First-principles data

Task: estimate the HSE06 on r2SCAN geometries result for an O atom (neighbours Ga at 1.82 Å (which has 3 O), Ga at 1.84 Å (4 O), Zn at 1.99 Å (4 O); 3.09 Å from the defect) at an O vacancy (charge +1; the missing O was bonded to 1 In, 1 Ga and 2 Zn; nearest metals Ga at 1.9 Å, Zn at 2.0 Å, In at 2.5 Å, Zn at 2.6 Å and Zn at 3.3 Å) in amorphous-phase InGaZnO4 (remark: a learned potential made the glass; it may ionize in a larger cell; this form is never the stable one in HSE06).
Answer: net s spin on the atom (in its PAW sphere) 0.005 electrons and net p spin on the atom (in its PAW sphere) 0.032 electrons